Simulation summary

Compound  Space group  Case  Theory  Remark  Result
4H-SiC  P63mc  Ga on Si's site next to Ti on Si's site, 4H polytype, charge -1, on the Si site with 4 C at 1.89 to 1.90 Å and the Si site with 4 C at 1.88 to 1.89 Å, atom: Ga with 4 C at 2.00 to 2.01 Å, part of the defect  r²SCAN  -  Bader charge of Ga (ground state) 1.24 e
WSi2  I4/mmm  Ga on Si's site  r²SCAN  -  Bader charge of Ga 0.15 e; magnetic moment of Ga 0 μB; relaxation volume 2.4 Å³; shortest Ga-Si distance 2.58 Å; shortest Ga-W distance 2.63 Å
W2C  #162  Ga_W defect  r²SCAN  -  Bader charge of Ga 0.77 e; magnetic moment of Ga 0 μB; relaxation volume 0.2 Å³; shortest Ga-C distance 2.17 Å; shortest Ga-W distance 2.66 Å
clean Si-Co-Si trilayer-terminated CoSi2(111)  -  Ga atom (in a molecule with no bond to the surface; bonded to 3 C) of intact adsorbed GaEt3, θ = 0.91 nm⁻²  r²SCAN on r²SCAN+rVV10 geometries  at best metastable, as a reacted form is lower  Bader charge of Ga (ground state) 1.08 e
zinc-blende GaSb  -  nearest-neighbor Ga_Sb–Te_Sb pair, charge state -1  r²SCAN  -  Bader charge of Ga (one atom 4.7 Å from the defect's centre) 0.37 e; Bader charge of Sb (mean over 4 atoms 5.7 Å from the defect's centre) -0.32 e; Bader charge of Sb (one atom 6.4 Å from the defect's centre) -0.32 e
one Ga atom on free-standing monolayer 1H-MoSe2 with O in place of one Se of the upper face  -  where it lands from above  r²SCAN+rVV10  -  Bader charge of Ga 0.73 e; shortest Ga-O distance 2.00 Å
clean (10-10) surface of GaN  -  surface Ga atom (bonded to 3 N, and to Mo of the adsorbate; level with the adsorbate-free surface's top heavy atom) beside intact adsorbed Mo(CO)6, θ = 1.01 nm⁻²  r²SCAN on r²SCAN+rVV10 geometries  -  Bader charge of Ga (ground state) 1.48 e; Bader charge of Ga (with the core hole, counting its charge) 1.60 e